{"compound": "HfRuFe4", "space_group": "F-43m, No. 216", "method": "MACE-MPA-0 (machine-learned potential)", "ΔE_f [eV/atom]": -0.16}
{"compound": "BeZnSi2As4", "space_group": "I-4", "method": "DFT-PBEsol", "volume per atom [Å³/atom]": 20.0}